{"compound": "low-density a-InGaZnO₄ (ρ = 4.75 g/cm³)", "system": "O atom (bonded to 1 In, 1 Ga and 1 Zn at 1.83 to 2.08 Å), quenched structure 1, no defects", "method": "LAK on r²SCAN geometries", "remark": "such values missed their lab check; a learned potential made the glass", "¹⁷O QCC (C_Q) [MHz]": 4.11}